Simulation summary

tetragonal HfTa$_2$Nb$_5$ (space group P4/mmm) / DFT-r2SCAN / average volume per atom 18.5 Å³ per atom
tetragonal Ti$_2$V$_2$W$_2$Zn (space group P4/mmm) / DFT-r2SCAN / average volume per atom 15.0 Å³ per atom
MoZnGa₂ (space group I4/mmm) / OFR2 / average volume per atom 14.4 Å³ per atom
Ta3Se2 (space group I4/mmm) / DFT-PBEsol / average volume per atom 19.1 Å³ per atom
2H-AuAlO2 (space group P63/mmc) / DFT-r2SCAN / average volume per atom 11.1 Å³ per atom
Hf4ZrAl3C7 (space group P3m1) / DFT-r2SCAN / average volume per atom 12.2 Å³ per atom
orthorhombic Ca$_3$YTe$_4$ (space group Cmmm) / r2SCAN+rVV10 / average volume per atom 30.9 Å³ per atom
tetragonal scandium niobate (ScNbO$_4$) (space group I4$_1$/a) / DFT-HSE06 / average volume per atom 11.8 Å³ per atom
trigonal ZnIn$_5$N$_6$ (space group P31m) / r2SCAN+rVV10 / average volume per atom 14.8 Å³ per atom
rhombohedral thallium(I) selenide (Tl$_2$Se) (space group R$\bar{3}$m) / r2SCAN+rVV10 / average volume per atom 32.0 Å³ per atom
rhombohedral ZnBe$_4$Se$_5$ (space group R3m) / r2SCAN+rVV10 / average volume per atom 18.1 Å³ per atom
rhombohedral LiZr$_2$Rh$_2$CuPbSn (space group R3m) / r2SCAN+rVV10 / average volume per atom 16.9 Å³ per atom